formula	space group	system	functional	result	experiment
PbPt₂S₃Se₃	#8	-	r²SCAN+rVV10	density of states within about 0.2 eV of the Fermi energy 0.090 states/eV per atom	-
W₃Pb intermetallic	#223	-	r²SCAN	density of states within about 0.2 eV of the Fermi energy 0.553 states/eV per atom; Hill shear modulus 92.63 GPa; Hill Young's modulus EH 246.9 GPa; elastic stiffness c11 433.4 GPa; elastic stiffness c12 152.2 GPa; elastic stiffness c44 69.64 GPa	-
Ga₄S₃Se₂Te	#8	-	DFT-LDA	density of states within about 0.2 eV of the Fermi energy 0.173 states/eV per atom	-
AuAg2Te2	C2/m	-1.2% biaxial strain in the (010) plane	HSE	density of states within about 0.2 eV of the Fermi energy 0.119 states/eV per atom	-
manganese aluminum (MnAl)	#221	+1% (110) biaxial strain	HSE	density of states within about 0.2 eV of the Fermi energy 0.304 states/eV per atom; spin polarisation near the Fermi level -47.28 %; highest spin moment of any atom 3.785 μB	unstrained MnAl (τ, P4/mmm): ordered moment 1.94 μB (for Mn)
vanadium chromium phosphide V₂CrP₆	#191	-	DFT-LDA	density of states within about 0.2 eV of the Fermi energy 1.008 states/eV per atom	-
cadmium selenide (CdSe)	#225	-0.75% uniaxial strain parallel to [001]	AM05	density of states within about 0.2 eV of the Fermi energy 0.309 states/eV per atom; mean Fermi velocity ⟨vF⟩ 4.108 10⁵ m/s; total energy per atom referenced to zero strain 0.420 meV/atom; axial stress under uniaxial loading (tensile positive) -0.711 GPa	-
Mg₄Sc₅Ni intermetallic	#123	-	GGA-PBEsol	density of states within about 0.2 eV of the Fermi energy 1.022 states/eV per atom	-